First-principles data

Task: estimate the r²SCAN+rVV10 result for RbLiPaCl6 (space group P-31c, no. 163).
Answer: net spin moment 0.11 Bohr magnetons per atom

Q: What does r²SCAN give for Sc4BiSbN (space group Cmcm, no. 63)?
A: The net spin moment is 0.22 Bohr magnetons per atom.